La4O7Pd (C2/m, no. 12), (20-1)-oriented surface, O-terminated, with La beneath, from the bulk band edges by HSE06 -> ionization energy 5.32 eV
ordered SrSe0.5S0.5 (P4/mmm, no. 123), (001)-oriented surface, SrSe-terminated, with SrS beneath, from the bulk band edges by HSE06 -> ionization energy 5.42 eV
Mg4Te3Se (P-4m2), (100) surface, ending in Mg2TeSe over Mg2Te2, from the bulk band edges by r2SCAN+rVV10 -> ionization energy 6.00 eV
Cs2GeCl6 (Fm-3m), (111) surface, ending in Cs over 3 Cl, from the bulk band edges by r2SCAN+rVV10 -> ionization energy 6.80 eV
Ba3CdO9Ta2 (P-3m1, no. 164), (0001)-oriented surface, terminated by half a layer of Cd, with Ba beneath, from the bulk band edges by HSE06 -> ionization energy 4.74 eV
Ba2O6TeZn (Fm-3m, no. 225), (100)-oriented surface, terminated by half a layer of Ba, with O beneath, from the bulk band edges by HSE06 -> ionization energy 5.03 eV
perovskite CaO3Ti (Pnma, no. 62), (010)-oriented surface, CaO-terminated, with O beneath, from the bulk band edges by HSE06 -> ionization energy 5.10 eV
BaF4H2O2Te (Pmn2_1, no. 31), (100)-oriented surface, H-terminated, with OF beneath, from the bulk band edges by r2SCAN -> ionization energy 7.25 eV
C12H6Br2Cu2FeN8 (C2/c, no. 15), (001)-oriented surface, H-terminated, with H beneath, from the bulk band edges by r2SCAN+rVV10 -> ionization energy 4.56 eV
B2CeClO4 (P-1, no. 2), (011)-oriented surface, O-terminated, with BO beneath, from the bulk band edges by r2SCAN+U -> ionization energy 5.73 eV
ordered Ga0.25Al0.75N (Pmn2_1, no. 31), (110)-oriented surface, GaN-terminated, with AlN beneath, from the bulk band edges by r2SCAN -> ionization energy 6.24 eV
AgZnPO4 (P21/c), (010) surface, ending in ZnO2 over O, from the bulk band edges by r2SCAN -> ionization energy 6.52 eV
FO2RbS (P2_1/m, no. 11), (10-1)-oriented surface, S-terminated, with 2 O beneath, from the bulk band edges by r2SCAN -> ionization energy 6.73 eV
CuFeO3SSr2 (P4/nmm, no. 129), (001)-oriented surface, terminated by half a layer of Cu, with S beneath, from the bulk band edges by r2SCAN -> ionization energy 5.03 eV
O3SrV (P2_1/m, no. 11), (001)-oriented surface, O-terminated, with Sr beneath, from the bulk band edges by r2SCAN+U -> ionization energy 3.74 eV
CoCuF4 (Cmmm, no. 65), (110)-oriented surface, F-terminated, with Co beneath, from the bulk band edges by r2SCAN+U -> ionization energy 6.96 eV
Cu9O2(PO4)4(OH)2 (P-1), (001) surface, ending in O (out of CuO) over CuO, P (out of OP), half a plane of O, half a plane of O, O (out of OP), H, Cu, Cu (out of CuO) and O, from the bulk band edges by r2SCAN -> ionization energy 6.77 eV
ordered Cu2Hg0.6Zn0.4SnS4 (C2, no. 5), (20-1)-oriented surface, terminated by S (out of CuS2), with Zn, S, Cu, S, Sn, CuS2, Hg, CuS2, Sn, S, Cu, S, Zn, CuS2 and Sn beneath, from the bulk band edges by r2SCAN -> ionization energy 5.62 eV
CdZnSe2 (Cm), (30-1) surface, ending in Cd2Zn2Se3 over Se, from the bulk band edges by HSE06 -> ionization energy 6.24 eV
Ag2HgS4Si (I-42m, no. 121), (101)-oriented surface, terminated by half a layer of Hg, with S beneath, from the bulk band edges by r2SCAN -> ionization energy 5.52 eV
O8PbZr3 (I-42m, no. 121), (114)-oriented surface, terminated by half a layer of O, with 2 O (out of 3 O) and PbZr beneath, from the bulk band edges by r2SCAN -> ionization energy 7.89 eV
Cu3VTe3S (R3m), (02-21) surface, ending in Cu over 2 Cu, from the bulk band edges by HSE06 -> ionization energy 5.83 eV
chalcopyrite CuInTe2, (110)-oriented surface, Te-terminated, with CuIn beneath, from the bulk band edges by HSE06 -> ionization energy 5.14 eV
Cu2Mg7O9 (P-1, no. 2), (023)-oriented surface, Cu2Mg7O9-terminated, with Cu2Mg7O9 beneath, from the bulk band edges by HSE06 -> ionization energy 5.41 eV